DFT results

formula & symmetry & theory & volume [Å³ per atom] \\
\hline
MgCd2S2Te & P3m1, No. 156 & GGA-PBEsol & 27.0 \\